First-principles data

r²SCAN predicts that one P atom captured by the O monovacancy in IrO2 in #136 (P coordination: 3 Ir + 1 O) (remark: not checked against measurements) has a binding energy Eb between the vacancy and the P interstitial (zero-point vibrations omitted, positive if binding is favourable) of 2.57 eV and an interstitial P–vacancy binding energy including zero-point energy (positive = attractive) of 2.60 eV.